{"compound": "CoNi4Si10", "space_group": "I4/m, no. 87", "system": "at 2.5 GPa", "method": "SCAN", "average DOS within approximately ±0.4 eV of the Fermi level [states/eV per atom]": 0.197}
{"compound": "SbBP2", "space_group": "P3m1, no. 156", "method": "r²SCAN+D4", "average DOS within approximately ±0.4 eV of the Fermi level [states/eV per atom]": 0.196}
{"compound": "Sr5Sb3O12", "space_group": "P-1, no. 2", "system": "-0.8% uniaxial strain along [010]", "method": "GGA-PBE", "average DOS within approximately ±0.4 eV of the Fermi level [states/eV per atom]": 0.095, "strain energy per atom [meV atom⁻¹]": 0.423, "uniaxial stress (tension positive) [GPa]": -1.034}
{"compound": "WMo3N4", "space_group": "P63mc, no. 186", "system": "+1% biaxial strain in the (0001) plane", "method": "LDA", "average DOS within approximately ±0.4 eV of the Fermi level [states/eV per atom]": 0.389}
{"compound": "SrCoTeO2", "space_group": "P4/mmm", "method": "GGA-PBEsol", "remark": "doubtful: the average over energy may be far from the value at the Fermi level itself, and can even change the other way", "average DOS within approximately ±0.4 eV of the Fermi level [states/eV per atom]": 0.894}
{"compound": "Fe8Co7Ni", "space_group": "P4/mmm", "system": "-3% biaxial strain in the (001) plane, other dimensions held", "method": "GGA-PBE", "average DOS within approximately ±0.4 eV of the Fermi level [states/eV per atom]": 0.849, "spin polarization near E_F [%]": -58.69, "largest atomic spin magnetic moment [μB]": 2.729, "mean in-plane normal stress in the tension-positive convention [GPa]": -14.02}
{"compound": "TiWS2Se2", "space_group": "P3m1, no. 156", "method": "LDA", "average DOS within approximately ±0.4 eV of the Fermi level [states/eV per atom]": 0.267}
{"compound": "Au2CuSn3", "space_group": "P63/mcm, no. 193", "system": "+2% biaxial strain in the (0001) plane", "method": "r²SCAN", "average DOS within approximately ±0.4 eV of the Fermi level [states/eV per atom]": 0.342}